CsFe(SO4)2 [P-3] by r2SCAN+U → one-dimensional rms displacement of Cs atoms at 298 K 0.147 Å, one-dimensional rms displacement of Fe atoms at 298 K 0.090 Å, one-dimensional rms displacement of S atoms at 298 K 0.088 Å, one-dimensional rms displacement of O atoms at 298 K 0.118 Å
MoRu7 [P-6m2] by r2SCAN → one-dimensional rms displacement of Mo atoms at 298 K 0.051 Å, one-dimensional rms displacement of Ru atoms at 298 K 0.050 Å
Li2SiF6 [P321] by r2SCAN → one-dimensional rms displacement of Li atoms at 298 K 0.127 Å, one-dimensional rms displacement of Si atoms at 298 K 0.082 Å, one-dimensional rms displacement of F atoms at 298 K 0.104 Å
orthorhombic silver gallium sulfide by r2SCAN → one-dimensional rms displacement of Ag atoms at 298 K 0.165 Å, one-dimensional rms displacement of Ga atoms at 298 K 0.104 Å, one-dimensional rms displacement of S atoms at 298 K 0.112 Å
Ca6RuO8 [Fm-3m] by r2SCAN → one-dimensional rms displacement of Ca atoms at 298 K 0.074 Å, one-dimensional rms displacement of Ru atoms at 298 K 0.057 Å, one-dimensional rms displacement of O atoms at 298 K 0.075 Å
YSiTe3 [P-31m] by r2SCAN+rVV10 → one-dimensional rms displacement of Y atoms at 298 K 0.119 Å, one-dimensional rms displacement of Si atoms at 298 K 0.113 Å, one-dimensional rms displacement of Te atoms at 298 K 0.119 Å
hexagonal close-packed rhenium by r2SCAN → one-dimensional rms displacement of Re atoms at 298 K 0.053 Å
Ba3BiO [Pm-3m] by r2SCAN+rVV10 → one-dimensional rms displacement of Ba atoms at 298 K 0.119 Å, one-dimensional rms displacement of Bi atoms at 298 K 0.110 Å, one-dimensional rms displacement of O atoms at 298 K 0.108 Å
PdNb2O6 [C2/c] by r2SCAN → one-dimensional rms displacement of Pd atoms at 298 K 0.080 Å, one-dimensional rms displacement of Nb atoms at 298 K 0.069 Å, one-dimensional rms displacement of O atoms at 298 K 0.087 Å
Cs3TaSe4 [Pnma] by r2SCAN+rVV10 → one-dimensional rms displacement of Cs atoms at 298 K 0.184 Å, one-dimensional rms displacement of Ta atoms at 298 K 0.138 Å, one-dimensional rms displacement of Se atoms at 298 K 0.174 Å
LaFeGe3 [I4mm] by r2SCAN → one-dimensional rms displacement of La atoms at 298 K 0.082 Å, one-dimensional rms displacement of Fe atoms at 298 K 0.072 Å, one-dimensional rms displacement of Ge atoms at 298 K 0.088 Å
Ba2Mg17 [R-3m] by r2SCAN → one-dimensional rms displacement of Ba atoms at 298 K 0.108 Å, one-dimensional rms displacement of Mg atoms at 298 K 0.124 Å